orthorhombic Pt2MoSi3 (space group #26), manganese at the platinum position (MnPt) (5-fold site), 25% Mn substitution / HSE06 hybrid DFT / mean density of states in a window of roughly ±0.4 eV centred on E_F 0.192 states/eV per atom / spin polarisation in the vicinity of the Fermi level -25.16 % / total magnetization of the cell 3.195 μB / largest atomic spin magnetic moment 3.644 μB
Zr2V3Ir (space group R-3m) / GGA-PBEsol (remark: doubtful: the average over energy may be far from the value at the Fermi level itself, and can even change the other way) / mean density of states in a window of roughly ±0.4 eV centred on E_F 0.887 states/eV per atom